Calculated properties

## trigonal ordered MgS0.875Se0.125 [P3m1, No. 156]
HSE06@PBE results
theoretical smallest direct gap: 3.527 eV